{"compound": "gas-phase reaction Sc(Me-amd)Cp2 → ScCp2 + Me-amd", "system": "Me-amd: N,N'-dimethylacetamidinate", "method": "optB88-vdW//PBE0-D3(BJ)", "remark": "not checked against measurements", "ΔHr(T = 298 K) [kJ mol⁻¹]": 429.9}
{"compound": "the gas-phase ligand exchange NbI5 + BH3 → NbHI4 + BH2I", "method": "r2SCAN-D4//ωB97X-D3(BJ)", "remark": "not checked against measurements", "ΔHr(T = 298 K) [kJ mol⁻¹]": 6.3}
{"compound": "the gas-phase ligand exchange Al(CH3)2Cl + AlH3 → AlH(CH3)2 + AlH2Cl", "method": "PBE0-D3(BJ)//ωB97X-D3(BJ)", "remark": "not checked against measurements", "ΔHr(T = 298 K) [kJ mol⁻¹]": 9.5}
{"compound": "gas-phase reaction ScBr3 → ScBr2 + Br", "method": "RPBE//PBE0-D3(BJ)", "remark": "not checked against measurements", "ΔHr(T = 298 K) [kJ mol⁻¹]": 408.2}
{"compound": "the gas-phase reaction PH2(CF3) → PH + CHF3", "method": "ωB97M(2)//PBE0-D3(BJ)", "remark": "not checked against measurements", "298 K reaction enthalpy [kJ mol⁻¹]": 182.9}
{"compound": "gas-phase reaction HN(CH3)2 → CH3NH + CH3", "method": "ωB97M(2)//PBE0-D3(BJ)", "ΔHr(T = 298 K) [kJ mol⁻¹]": 344.9}
{"compound": "gas-phase reaction Ru(tmm)(CO)2 + Si(CH3)(OSiH3)3 → Ru(Si(OSiH3)3)(CH3)(tmm)(CO)2", "system": "second reactant: a molecular model of a methyl; surface modeled: a low-k organosilicate; tmm: trimethylenemethane", "method": "PBE0-D3(BJ)//ωB97X-D3(BJ)", "remark": "not checked against measurements; the pair has a much lower bound form, so the molecule may stay on the site instead", "ΔHr(T = 298 K) [kJ mol⁻¹]": -14.5}
{"compound": "gas-phase reaction AlH2(CH3CH(CH3)O) → AlH3 + CH3C(CH3)O", "method": "CCSD(T)//PBE0-D3(BJ)", "remark": "the same calculation in ωB97M-V missed its lab check", "ΔHr(T = 298 K) [kJ mol⁻¹]": 190.1}
{"compound": "gas-phase reaction Pt(CH2CHCH2)2 → PtH(CH2CHCH2) + CH2CCH2", "method": "optB88-vdW//PBE0-D3(BJ)", "remark": "not checked against measurements", "ΔHr(T = 298 K) [kJ mol⁻¹]": 240.1}
{"compound": "gas-phase reaction HiPr-amd → CH3CH(CH3)NHC(CH3)N + CH3CHCH3", "system": "HiPr-amd: N,N'-diisopropylacetamidine", "method": "r2SCAN+rVV10//PBE0-D3(BJ)", "remark": "not checked against measurements", "ΔHr(T = 298 K) [kJ mol⁻¹]": 288.0}
{"compound": "gas-phase reaction ZnH(NiPr2) → ZnH(NHiPr) + propene", "method": "CCSD(T)//PBE0-D3(BJ)", "remark": "not checked against measurements", "298 K reaction enthalpy [kJ mol⁻¹]": 79.3}
{"compound": "the gas-phase reaction Sc(vinyl)3 → ScH(vinyl)2 + C2H2", "method": "PBE0-D3(BJ)", "remark": "not checked against measurements", "298 K reaction enthalpy [kJ mol⁻¹]": 212.2, "entropy change of the reaction at 298 K and 1 bar [J/(mol K)]": 136}
{"compound": "gas-phase reaction HfCp(OiPr)3 → HfCp(OH)(OiPr)2 + propene", "method": "ωB97M-V//PBE0-D3(BJ)", "remark": "not checked against measurements", "298 K reaction enthalpy [kJ mol⁻¹]": 70.5, "Gibbs free energy change of the reaction at 298 K and 1 bar [kJ mol⁻¹]": 11, "Gibbs free energy change of the reaction at 500 K and 1 bar [kJ mol⁻¹]": -31, "Gibbs free energy change of the reaction at 700 K and 1 bar [kJ mol⁻¹]": -75}
{"compound": "bimolecular gas-phase addition step HI + MoO2F2 → MoO(OH)F2I", "method": "PW6B95-D3(BJ)//ωB97X-D3(BJ)", "remark": "not checked against measurements", "ΔHr(T = 298 K) [kJ mol⁻¹]": -25.4}
{"compound": "gas-phase reaction Al(Me-amd)(C2H5)2 → AlH(Me-amd)(C2H5) + C2H4", "system": "Me-amd: N,N'-dimethylacetamidinate", "method": "ωB97M-V//PBE0-D3(BJ)", "remark": "this method missed its lab check", "ΔHr(T = 298 K) [kJ mol⁻¹]": 121.4}
{"compound": "gas-phase reaction Sc(Me-amd)3 → Sc(Me-amd)2(CH3) + CH3NCNCH3", "system": "Me-amd: N,N'-dimethylacetamidinate", "method": "rev-vdW-DF2//PBE0-D3(BJ)", "remark": "not checked against measurements", "ΔHr(T = 298 K) [kJ mol⁻¹]": 255.4}
{"compound": "gas-phase reaction Ta(tBu)F4 → TaHF4 + Me2C=CH2", "method": "ωB97M-V//PBE0-D3(BJ)", "remark": "not checked against measurements", "298 K reaction enthalpy [kJ mol⁻¹]": 114.9, "Gibbs free energy change of the reaction at 298 K and 1 bar [kJ mol⁻¹]": 65, "Gibbs free energy change of the reaction at 500 K and 1 bar [kJ mol⁻¹]": 30, "Gibbs free energy change of the reaction at 700 K and 1 bar [kJ mol⁻¹]": -5}
{"compound": "gas-phase ligand-exchange reaction MoCl4 + Zn(C2H5)2 → Mo(C2H5)Cl3 + Zn(C2H5)Cl", "method": "PW6B95-D3(BJ)//ωB97X-D3(BJ)", "remark": "not checked against measurements", "ΔHr(T = 298 K) [kJ mol⁻¹]": -65.4}
{"compound": "gas-phase oxidative addition of NH3 to IrH(CO)3 to form IrH2(NH2)(CO)3", "method": "CCSD(T)//ωB97X-D3(BJ)", "remark": "the same calculation in ωB97M-V missed its lab check on transition metals' reaction enthalpies", "ΔHr(T = 298 K) [kJ mol⁻¹]": 15.1}
{"compound": "gas-phase reaction GeH4 → GeH2 + H2", "method": "CCSD(T)//PBE0-D3(BJ)", "remark": "not checked against measurements", "298 K reaction enthalpy [kJ mol⁻¹]": 160.9}
{"compound": "gas-phase reaction La(NMe2)3 → LaH(NMe2)2 + MeN=CH2", "method": "PBE0-D3(BJ)", "remark": "not checked against measurements", "298 K reaction enthalpy [kJ mol⁻¹]": 200.0, "entropy change of the reaction at 298 K and 1 bar [J/(mol K)]": 178}
{"compound": "gas-phase ligand-exchange reaction TaCl5 + SiH2Cl2 → TaHCl4 + SiHCl3", "method": "r2SCAN-D4//ωB97X-D3(BJ)", "remark": "not checked against measurements", "ΔHr(T = 298 K) [kJ mol⁻¹]": 31.9}
{"compound": "gas-phase reaction vtms → SiH(CH3)3 + C2H2", "system": "vtms: vinyltrimethylsilane, SiC5H12", "method": "ωB97M(2)//PBE0-D3(BJ)", "remark": "not checked against measurements", "ΔHr(T = 298 K) [kJ mol⁻¹]": 176.7}
{"compound": "gas-phase reaction CH3C(CH2)NCH2 → CH3CCH2 + CH2N", "method": "ωB97M-V//PBE0-D3(BJ)", "remark": "not checked against measurements", "ΔHr(T = 298 K) [kJ mol⁻¹]": 355.8}